## Si2GeO6 (space group C2, monoclinic), under uniaxial strain of -0.5% in the [010] direction
optB88-vdW results
remark: doubtful
directionally averaged hole effective mass (harmonic mean): 3.572 m0

## In3Al2P2As3 (space group R3m)
r2SCAN meta-GGA results
directionally averaged hole effective mass (harmonic mean): 0.213 m0

## TaNbN2 (space group C2, monoclinic), under uniaxial strain of -3.6% in the [100] direction
DFT-LDA results
remark: doubtful: the gap is so narrow that the bands may be inverted
directionally averaged hole effective mass (harmonic mean): 0.742 m0

## HfZr3O8 (space group C2/m)
DFT (PBEsol) results
remark: doubtful
directionally averaged hole effective mass (harmonic mean): 0.700 m0

## Sc2GaAlO6 (space group P-6m2, hexagonal), -3.6% (0001) biaxial strain
r2SCAN meta-GGA results
directionally averaged hole effective mass (harmonic mean): 1.384 m0
strain energy per atom: 35.23 meV atom⁻¹
average in-plane normal stress (+ tensile, − compressive): -15.37 GPa

## Ga6AlP2As5 (space group R3m, rhombohedral), under uniaxial strain of -1% in the [0001] direction
DFT (PBEsol) results
directionally averaged hole effective mass (harmonic mean): 0.140 m0
strain energy per atom: 1.019 meV atom⁻¹
uniaxial stress (+ tensile, − compressive): -1.386 GPa

## scandium orthoaluminate (space group R-3c, rhombohedral)
DFT (PBE) results
directionally averaged hole effective mass (harmonic mean): 0.931 m0

## InCu7O4 (space group C2/m), +0.5% uniaxial strain along [001]
DFT-LDA results
directionally averaged hole effective mass (harmonic mean): 1.466 m0

## Ag3CuI4 (space group R-3m)
r2SCAN meta-GGA results
remark: doubtful
directionally averaged hole effective mass (harmonic mean): 0.760 m0

## BaCaTi2O6 (space group Pm)
PW91 results
directionally averaged hole effective mass (harmonic mean): 1.256 m0

## BaAl2ZrO6 (space group R32), at 3 GPa
DFT (PBEsol) results
directionally averaged hole effective mass (harmonic mean): 1.030 m0

## GeSiO4 (space group C2, monoclinic)
rSCAN results
remark: doubtful
directionally averaged hole effective mass (harmonic mean): 4.375 m0

## BST 50/50 (space group Pmm2, orthorhombic), under uniaxial strain of +1.6% in the [001] direction
r2SCAN meta-GGA results
remark: doubtful
directionally averaged hole effective mass (harmonic mean): 1.232 m0

## SrPbHf2O6 (space group Fm-3m, cubic), constrained to the SrCaHf2O6 lattice
SCAN results
remark: doubtful
directionally averaged hole effective mass (harmonic mean): 1.471 m0

## YInGa2O6 (space group R3, rhombohedral)
DFT-LDA results
remark: doubtful
directionally averaged hole effective mass (harmonic mean): 3.008 m0

## SnF2Br2 (space group Cmmm)
GLLB-SC results
remark: doubtful
directionally averaged hole effective mass (harmonic mean): 3.404 m0